Calculations on gaseous TiBr (name: titanium monobromide) with binary-encounter-Bethe (BEB) theory on G0W0 levels//ωB97X-D3(BJ) (remark: not checked against measurements) yield a total electron ionization cross section at 50 eV of 9.67 Å², a total electron ionization cross section at 70 eV of 9.65 Å², a total electron ionization cross section at 100 eV of 9.03 Å², a total electron ionization cross section at 200 eV of 6.88 Å², a total electron ionization cross section at 500 eV of 3.95 Å² and a total electron ionization cross section at 1000 eV of 2.38 Å².

Calculations on gaseous Mo(vtms)(CO)4 (name: tetracarbonyl(vinyltrimethylsilane)molybdenum) with binary-encounter-Bethe (BEB) theory on Hartree-Fock orbitals with an ωB97M-V threshold (remark: not checked against measurements; a structure keeps a stray imaginary mode) yield a total electron ionization cross section at 50 eV of 28.7 Å², a total electron ionization cross section at 70 eV of 31.1 Å², a total electron ionization cross section at 100 eV of 30.9 Å², a total electron ionization cross section at 200 eV of 25.2 Å², a total electron ionization cross section at 500 eV of 15.1 Å² and a total electron ionization cross section at 1000 eV of 9.27 Å².